[PBEsol] ordered Mg0.5Zn0.5S (Pna2_1, No. 33), (001) in-plane biaxial strain of +1%, no out-of-plane cell relaxation (remark: without LO-TO splitting): highest phonon wavenumber at q = 0 (without LO–TO splitting) = 348 cm^-1
[PBEsol] Ba2Pd2Si3Ge3 (C2): average distance from Si to its 4 nearest neighbors = 2.566 Å, average distance from Ge to its 4 nearest neighbors = 2.595 Å
[TASK] TlSbBr6 (C2/m, No. 12) (remark: doubtful): hole eff. mass (directional harmonic avg.) = 1.069 m_0
[HSE06] TiYN2 (R-3m, No. 166): lowest q = 0 optical phonon frequency ν_opt (minus sign if imaginary) = 174.8 cm^-1
[r2SCAN+SOC] Ag2CdGeSe2Te2 (C2), -0.5% uniaxial strain along [010] (remark: doubtful: the gap is so narrow that the bands may be crossed or inverted): calculated band gap = 0.14 eV
[LDA] AlIn3P3Sb (R3m, No. 160) (remark: doubtful: the gap is so narrow that the bands may be inverted): electron band mass = 0.05 m_0
[PBEsol+SOC] Cs2KAgF6 (Fm-3m) (remark: doubtful: a missing or small moment may come from starting with too little spin, or none): calculated band gap = 0.00 eV
[PBEsol] SnMg4Se5 (Immm, No. 71) (remark: doubtful): average high-frequency dielectric constant = 11.28, directionally averaged long-wavelength refractive index = 3.358
[RPA@r2SCAN] NaGeH3 (R3m, No. 160) (remark: doubtful: it includes the strain energy of another functional's geometry): formation energy = 0.01 eV atom⁻¹
[MACE-MPA-0 (machine-learned potential)] ordered In0.75Al0.25Sb (Pmm2, No. 25): highest zone-center phonon frequency of the computed cell = 287.3 cm^-1
[HSE06] Mg2Cu4SiGeS8 (Pm, No. 6): density = 3.551 g cm⁻³, avg. NN distance rNN = 2.249 Å, lattice parameter along the a axis = 6.226 Å, lattice constant b = 7.613 Å, c-axis lattice parameter = 6.510 Å, β (conventional cell) = 90.08 °
[AM05] CoMn7 (Fm-3m) (remark: doubtful: it includes the strain energy of another functional's geometry): formation energy = -0.01 eV atom⁻¹
[PBEsol] CuAgPtHf (I-4m2, No. 119): formation energy = -0.42 eV atom⁻¹
[r²SCAN] Hf2ZrN2 (C2/m): N(E) within ~0.4 eV of EF = 0.350 states/eV per atom
[HSE06] GaMoTa (I4mm, No. 107): mean atomic volume = 16.1 Å3/atom
[PET-OMat-S (machine-learned potential)] GaAlAu4Mg2Ca2 (C222, No. 21), (010) biaxial strain, ε = -3%: mean atomic volume = 21.2 Å3/atom